DFT results

Compound; Space group; Method; Result
orthorhombic MgGeN2; Pna21; r2SCAN meta-GGA; "hydrostatic piezoelectric coefficient 0.6 pC/N; least principal strain coefficient in a field along the polar axis -3.8 pC/N; largest piezoelectric shear coefficient 8.3 pC/N; largest coupling of a shear thickness vibration 7.8 %"
Al(IO3)3; P63; r2SCAN meta-GGA; "hydrostatic piezoelectric coefficient 32.13 pC/N; largest piezoelectric shear coefficient 35.0 pC/N; largest coupling of a shear thickness vibration 31.5 %"